DFT results

Bi3ScS6 (R-3), electron carriers by HSE06 + spin-orbit coupling -> Seebeck coefficient α for a doping density of 1e+18/cm³ at 600 K -669 μV/K, Seebeck coefficient α for a doping density of 1e+19/cm³ at 600 K -471 μV/K, Seebeck coefficient α for a doping density of 1e+20/cm³ at 600 K -273 μV/K, Seebeck coefficient α for a doping density of 1e+21/cm³ at 600 K -75 μV/K
BaCa2Sb2 (P-3m1), electron carriers by HSE06 + spin-orbit coupling -> Seebeck coefficient α for a doping density of 1e+18/cm³ at 600 K -613 μV/K, Seebeck coefficient α for a doping density of 1e+19/cm³ at 600 K -415 μV/K, Seebeck coefficient α for a doping density of 1e+20/cm³ at 600 K -223 μV/K, Seebeck coefficient α for a doping density of 1e+21/cm³ at 600 K -71 μV/K
KPd2O3 (R-3m), free holes by HSE06 + spin-orbit coupling -> Seebeck coefficient α for a doping density of 1e+18/cm³ at 600 K 670 μV/K, Seebeck coefficient α for a doping density of 1e+19/cm³ at 600 K 471 μV/K, Seebeck coefficient α for a doping density of 1e+20/cm³ at 600 K 276 μV/K, Seebeck coefficient α for a doping density of 1e+21/cm³ at 600 K 114 μV/K
La(SeO3)F (P2_1/m), free holes by HSE06 + spin-orbit coupling -> Seebeck coefficient α for a doping density of 1e+18/cm³ at 600 K 726 μV/K, Seebeck coefficient α for a doping density of 1e+19/cm³ at 600 K 527 μV/K, Seebeck coefficient α for a doping density of 1e+20/cm³ at 600 K 331 μV/K, Seebeck coefficient α for a doping density of 1e+21/cm³ at 600 K 146 μV/K
hexagonal tungsten bronze-type AlF3, electron carriers by HSE06 + spin-orbit coupling -> Seebeck coefficient α for a doping density of 1e+18/cm³ at 600 K -513 μV/K, Seebeck coefficient α for a doping density of 1e+19/cm³ at 600 K -317 μV/K, Seebeck coefficient α for a doping density of 1e+20/cm³ at 600 K -138 μV/K
Sr4Bi6O19 (I23), free holes by HSE06 + spin-orbit coupling (remark: The holes are so heavy that they may hop rather than move in bands, which the calculation assumes) -> Seebeck coefficient α for a doping density of 1e+18/cm³ at 600 K 816 μV/K, Seebeck coefficient α for a doping density of 1e+19/cm³ at 600 K 618 μV/K, Seebeck coefficient α for a doping density of 1e+20/cm³ at 600 K 418 μV/K, Seebeck coefficient α for a doping density of 1e+21/cm³ at 600 K 214 μV/K
Cu2ZnTiS4 (I-42m), holes by HSE06 + spin-orbit coupling -> Seebeck coefficient α for a doping density of 1e+18/cm³ at 600 K 746 μV/K, Seebeck coefficient α for a doping density of 1e+19/cm³ at 600 K 548 μV/K, Seebeck coefficient α for a doping density of 1e+20/cm³ at 600 K 352 μV/K, Seebeck coefficient α for a doping density of 1e+21/cm³ at 600 K 174 μV/K
VO2F (Pnma), electron carriers by r²SCAN + spin-orbit coupling -> Seebeck coefficient α for a doping density of 1e+18/cm³ at 600 K -802 μV/K, Seebeck coefficient α for a doping density of 1e+19/cm³ at 600 K -604 μV/K, Seebeck coefficient α for a doping density of 1e+20/cm³ at 600 K -406 μV/K, Seebeck coefficient α for a doping density of 1e+21/cm³ at 600 K -216 μV/K
Bi7Ta3O18 (C2/m), holes by hybrid DFT (HSE06) -> Seebeck coefficient α for a doping density of 1e+18/cm³ at 600 K 658 μV/K, Seebeck coefficient α for a doping density of 1e+19/cm³ at 600 K 459 μV/K, Seebeck coefficient α for a doping density of 1e+20/cm³ at 600 K 261 μV/K, Seebeck coefficient α for a doping density of 1e+21/cm³ at 600 K 73 μV/K
In2O3 (Pnma), electrons by r²SCAN + spin-orbit coupling (remark: The undoped crystal's own electrons and holes change the coefficient by 10 μV/K or more up to 10¹⁸ per cm³ at 900 K, and the second set's often at heavier doping and lower temperature too. Those values hang on the gap, and on giving electrons and holes the same relaxation time. r2SCAN usually makes a gap too narrow. HSE06 gives these bands a gap of 1.68 eV) -> Seebeck coefficient α for a doping density of 1e+18/cm³ at 600 K -340 μV/K, Seebeck coefficient α for a doping density of 1e+19/cm³ at 600 K -160 μV/K, Seebeck coefficient α for a doping density of 1e+20/cm³ at 600 K -49 μV/K
ZnAlAsSe (R3m), electron carriers by HSE06 + spin-orbit coupling -> Seebeck coefficient α for a doping density of 1e+18/cm³ at 600 K -343 μV/K, Seebeck coefficient α for a doping density of 1e+19/cm³ at 600 K -167 μV/K, Seebeck coefficient α for a doping density of 1e+20/cm³ at 600 K -106 μV/K
SnI2 (C2/m), electron carriers by HSE06 + spin-orbit coupling -> Seebeck coefficient α for a doping density of 1e+18/cm³ at 600 K -527 μV/K, Seebeck coefficient α for a doping density of 1e+19/cm³ at 600 K -334 μV/K, Seebeck coefficient α for a doping density of 1e+20/cm³ at 600 K -179 μV/K, Seebeck coefficient α for a doping density of 1e+21/cm³ at 600 K -55 μV/K
CsAu2F7 (C2/c), electron carriers by HSE06 + spin-orbit coupling -> Seebeck coefficient α for a doping density of 1e+18/cm³ at 600 K -772 μV/K, Seebeck coefficient α for a doping density of 1e+19/cm³ at 600 K -574 μV/K, Seebeck coefficient α for a doping density of 1e+20/cm³ at 600 K -375 μV/K, Seebeck coefficient α for a doping density of 1e+21/cm³ at 600 K -172 μV/K
CoPSe (P2_1/c), electron carriers by r²SCAN + spin-orbit coupling (remark: The undoped crystal's own electrons and holes change the coefficient by 10 μV/K or more up to 10¹⁸ per cm³ at 300 K, up to 10¹⁹ at 600 K and up to 10²⁰ at 900 K, and the second set's often at heavier doping and lower temperature too. Those values, of which some even have their sign reversed, hang on the gap, and on giving electrons and holes the same relaxation time. r2SCAN usually makes a gap too narrow. HSE06 gives these bands a gap of 0.92 eV) -> Seebeck coefficient α for a doping density of 1e+18/cm³ at 600 K 114 μV/K, Seebeck coefficient α for a doping density of 1e+19/cm³ at 600 K -127 μV/K, Seebeck coefficient α for a doping density of 1e+20/cm³ at 600 K -281 μV/K, Seebeck coefficient α for a doping density of 1e+21/cm³ at 600 K -131 μV/K
LiAlP2S6 (C2/c), electrons by HSE06 + spin-orbit coupling -> Seebeck coefficient α for a doping density of 1e+18/cm³ at 600 K -684 μV/K, Seebeck coefficient α for a doping density of 1e+19/cm³ at 600 K -485 μV/K, Seebeck coefficient α for a doping density of 1e+20/cm³ at 600 K -287 μV/K, Seebeck coefficient α for a doping density of 1e+21/cm³ at 600 K -94 μV/K
Pt3Sb (I4/mmm), electron carriers by HSE06 + spin-orbit coupling -> Seebeck coefficient α for a doping density of 1e+18/cm³ at 600 K -7 μV/K, Seebeck coefficient α for a doping density of 1e+19/cm³ at 600 K -7 μV/K, Seebeck coefficient α for a doping density of 1e+20/cm³ at 600 K -7 μV/K, Seebeck coefficient α for a doping density of 1e+21/cm³ at 600 K -5 μV/K
Pb3O4 (Pbam), electron carriers by HSE06 + spin-orbit coupling -> Seebeck coefficient α for a doping density of 1e+18/cm³ at 600 K -558 μV/K, Seebeck coefficient α for a doping density of 1e+19/cm³ at 600 K -361 μV/K, Seebeck coefficient α for a doping density of 1e+20/cm³ at 600 K -177 μV/K, Seebeck coefficient α for a doping density of 1e+21/cm³ at 600 K -56 μV/K
Ti3AlC2 (P63/mmc), electrons by r²SCAN + spin-orbit coupling (remark: The undoped crystal's own electrons and holes change the coefficient by 10 μV/K or more up to 10²¹ per cm³ at 300 K, up to 10²¹ at 600 K and up to 10²¹ at 900 K, and the second set's often at heavier doping and lower temperature too. Those values, of which some even have their sign reversed, hang on the overlap, and on giving electrons and holes the same relaxation time. r2SCAN can close a real gap. HSE06 gives these bands no gap) -> Seebeck coefficient α for a doping density of 1e+18/cm³ at 600 K 18 μV/K, Seebeck coefficient α for a doping density of 1e+19/cm³ at 600 K 18 μV/K, Seebeck coefficient α for a doping density of 1e+20/cm³ at 600 K 18 μV/K, Seebeck coefficient α for a doping density of 1e+21/cm³ at 600 K 14 μV/K
LT-TiPtGe, electron carriers by r²SCAN + spin-orbit coupling (remark: The undoped crystal's own electrons and holes change the coefficient by 10 μV/K or more up to 10¹⁹ per cm³ at 900 K, and the second set's often at heavier doping and lower temperature too. Those values hang on the gap, and on giving electrons and holes the same relaxation time) -> Seebeck coefficient α for a doping density of 1e+18/cm³ at 600 K -657 μV/K, Seebeck coefficient α for a doping density of 1e+19/cm³ at 600 K -460 μV/K, Seebeck coefficient α for a doping density of 1e+20/cm³ at 600 K -271 μV/K, Seebeck coefficient α for a doping density of 1e+21/cm³ at 600 K -139 μV/K
PrNbO4 (C2/c), electron carriers by hybrid DFT (HSE06) -> Seebeck coefficient α for a doping density of 1e+18/cm³ at 600 K -699 μV/K, Seebeck coefficient α for a doping density of 1e+19/cm³ at 600 K -501 μV/K, Seebeck coefficient α for a doping density of 1e+20/cm³ at 600 K -312 μV/K, Seebeck coefficient α for a doping density of 1e+21/cm³ at 600 K -153 μV/K
KNbS2 (P6_3/mmc), electron carriers by r²SCAN + spin-orbit coupling (remark: The undoped crystal's own electrons and holes change the coefficient by 10 μV/K or more up to 10¹⁸ per cm³ at 900 K, and the second set's often at heavier doping and lower temperature too. Those values hang on the gap, and on giving electrons and holes the same relaxation time. r2SCAN usually makes a gap too narrow. HSE06 gives these bands a gap of 1.29 eV) -> Seebeck coefficient α for a doping density of 1e+18/cm³ at 600 K -747 μV/K, Seebeck coefficient α for a doping density of 1e+19/cm³ at 600 K -548 μV/K, Seebeck coefficient α for a doping density of 1e+20/cm³ at 600 K -350 μV/K, Seebeck coefficient α for a doping density of 1e+21/cm³ at 600 K -154 μV/K
Sr5Ta4O15 (P-3c1), holes by HSE06 + spin-orbit coupling (remark: The holes are so heavy that they may hop rather than move in bands, which the calculation assumes) -> Seebeck coefficient α for a doping density of 1e+18/cm³ at 600 K 851 μV/K, Seebeck coefficient α for a doping density of 1e+19/cm³ at 600 K 653 μV/K, Seebeck coefficient α for a doping density of 1e+20/cm³ at 600 K 454 μV/K, Seebeck coefficient α for a doping density of 1e+21/cm³ at 600 K 255 μV/K
SrCaF4 (R-3m), free holes by r²SCAN + spin-orbit coupling -> Seebeck coefficient α for a doping density of 1e+18/cm³ at 600 K 843 μV/K, Seebeck coefficient α for a doping density of 1e+19/cm³ at 600 K 645 μV/K, Seebeck coefficient α for a doping density of 1e+20/cm³ at 600 K 447 μV/K, Seebeck coefficient α for a doping density of 1e+21/cm³ at 600 K 250 μV/K
Bi2Cu2O2TeS (P4mm), free holes by r²SCAN + spin-orbit coupling (remark: The undoped crystal's own electrons and holes change the coefficient by 10 μV/K or more up to 10²⁰ per cm³ at 300 K, up to 10²⁰ at 600 K and up to 10²¹ at 900 K, and the second set's often at heavier doping and lower temperature too. Those values hang on the gap, and on giving electrons and holes the same relaxation time. r2SCAN usually makes a gap too narrow. HSE06 gives these bands a gap of 0.27 eV) -> Seebeck coefficient α for a doping density of 1e+18/cm³ at 600 K 29 μV/K, Seebeck coefficient α for a doping density of 1e+19/cm³ at 600 K 43 μV/K, Seebeck coefficient α for a doping density of 1e+20/cm³ at 600 K 150 μV/K, Seebeck coefficient α for a doping density of 1e+21/cm³ at 600 K 120 μV/K
AlSb, free holes by r²SCAN + spin-orbit coupling -> Seebeck coefficient α for a doping density of 1e+18/cm³ at 600 K 534 μV/K, Seebeck coefficient α for a doping density of 1e+19/cm³ at 600 K 338 μV/K, Seebeck coefficient α for a doping density of 1e+20/cm³ at 600 K 162 μV/K, Seebeck coefficient α for a doping density of 1e+21/cm³ at 600 K 62 μV/K
Sc3AlO6 (R-3), free holes by r²SCAN + spin-orbit coupling -> Seebeck coefficient α for a doping density of 1e+18/cm³ at 600 K 806 μV/K, Seebeck coefficient α for a doping density of 1e+19/cm³ at 600 K 607 μV/K, Seebeck coefficient α for a doping density of 1e+20/cm³ at 600 K 409 μV/K, Seebeck coefficient α for a doping density of 1e+21/cm³ at 600 K 213 μV/K
MoO3 (Pc), free holes by r²SCAN + spin-orbit coupling -> Seebeck coefficient α for a doping density of 1e+18/cm³ at 600 K 837 μV/K, Seebeck coefficient α for a doping density of 1e+19/cm³ at 600 K 639 μV/K, Seebeck coefficient α for a doping density of 1e+20/cm³ at 600 K 442 μV/K, Seebeck coefficient α for a doping density of 1e+21/cm³ at 600 K 256 μV/K
WMoS4 (P-3m1), electrons by HSE06 + spin-orbit coupling -> Seebeck coefficient α for a doping density of 1e+18/cm³ at 600 K -646 μV/K, Seebeck coefficient α for a doping density of 1e+19/cm³ at 600 K -449 μV/K, Seebeck coefficient α for a doping density of 1e+20/cm³ at 600 K -258 μV/K, Seebeck coefficient α for a doping density of 1e+21/cm³ at 600 K -104 μV/K
YCuZnAs2 (P3m1), electron carriers by r²SCAN + spin-orbit coupling (remark: The undoped crystal's own electrons and holes change the coefficient by 10 μV/K or more up to 10¹⁸ per cm³ at 300 K, up to 10¹⁹ at 600 K and up to 10²⁰ at 900 K, and the second set's often at heavier doping and lower temperature too. Those values, of which some even have their sign reversed, hang on the gap, and on giving electrons and holes the same relaxation time. r2SCAN usually makes a gap too narrow. HSE06 gives these bands a gap of 0.37 eV) -> Seebeck coefficient α for a doping density of 1e+18/cm³ at 600 K -7 μV/K, Seebeck coefficient α for a doping density of 1e+19/cm³ at 600 K -138 μV/K, Seebeck coefficient α for a doping density of 1e+20/cm³ at 600 K -238 μV/K, Seebeck coefficient α for a doping density of 1e+21/cm³ at 600 K -112 μV/K
HgBeS2 (Pna2_1), free holes by r²SCAN + spin-orbit coupling -> Seebeck coefficient α for a doping density of 1e+18/cm³ at 600 K 660 μV/K, Seebeck coefficient α for a doping density of 1e+19/cm³ at 600 K 462 μV/K, Seebeck coefficient α for a doping density of 1e+20/cm³ at 600 K 272 μV/K, Seebeck coefficient α for a doping density of 1e+21/cm³ at 600 K 120 μV/K
CuZn2GaTe4 (I-42m), electrons by r²SCAN + spin-orbit coupling (remark: The undoped crystal's own electrons and holes change the coefficient by 10 μV/K or more up to 10¹⁸ per cm³ at 900 K, and the second set's often at heavier doping and lower temperature too. Those values hang on the gap, and on giving electrons and holes the same relaxation time. r2SCAN usually makes a gap too narrow. HSE06 gives these bands a gap of 1.54 eV) -> Seebeck coefficient α for a doping density of 1e+18/cm³ at 600 K -502 μV/K, Seebeck coefficient α for a doping density of 1e+19/cm³ at 600 K -308 μV/K, Seebeck coefficient α for a doping density of 1e+20/cm³ at 600 K -145 μV/K, Seebeck coefficient α for a doping density of 1e+21/cm³ at 600 K -65 μV/K
Cu2GaAlS4 (I-42m), electrons by HSE06 + spin-orbit coupling -> Seebeck coefficient α for a doping density of 1e+18/cm³ at 600 K -408 μV/K, Seebeck coefficient α for a doping density of 1e+19/cm³ at 600 K -218 μV/K, Seebeck coefficient α for a doping density of 1e+20/cm³ at 600 K -90 μV/K